| Formula | Symmetry | Method | DOS within ~0.2 eV of EF [states/eV per atom] | Spin polarisation near the Fermi level [%] | Maximum spin magnetic moment on a single atom [μ_B] |
|---|---|---|---|---|---|
| MnFePd3Ni3 | Pmm2 | PBEsol | 0.720 | -37.25 | 3.596 |